Simulation summary

Co1 Ni5 (C2/m), under biaxial strain of +1% in the (001) plane by PBEsol+DMFT → calculated band gap 0.00 eV
Cr1 Mo1 O8 Sm2 (I-4m2), [001] axis strained uniaxially by +1.5% by MACE-MPA-0 (machine-learned potential) → volume 15.4 Å³/atom
Sc2CoGaGe (C2/m), -3% uniaxial strain along [100] by HSE06 hybrid DFT → density of states within about 0.2 eV of the Fermi level 0.389 states/eV per atom
Hg3 Se5 Te1 Zn3 (C2/m) by MACE-MPA-0 (machine-learned potential) → volume 23.9 Å³/atom
Ge1 Pd3 Si1 Ti1 (P-6m2) by SCAN → density of states within about 0.2 eV of the Fermi level 0.581 states/eV per atom
SrO2 (I4/mmm), -2% uniaxial strain along [100] by DFT-LDA → calculated band gap 2.55 eV
α-carbon tetrafluoride (C2/c), at 0.5 GPa by DSH → calculated band gap 17.55 eV
TaTi2C (Cmmm) by GGA-PBEsol → volume 14.0 Å³/atom
C32H34N2O2Te2 (P-1) by r²SCANh → calculated band gap 1.00 eV
C3 Ge4 Hf1 Si6 (Cm) by GGA-PBEsol → density of states within about 0.4 eV of the Fermi level 0.229 states/eV per atom
Ge1 Se1 Te1, isolated sheet by r²SCAN+rVV10 (remark: doubtful: two programs disagree under rev-vdW-DF2) → height between the outermost atoms 10.11 Å
C1 N4 Nb5 (R-3m), at 15 GPa by r2SCAN meta-GGA → density of states within about 0.2 eV of the Fermi level 0.389 states/eV per atom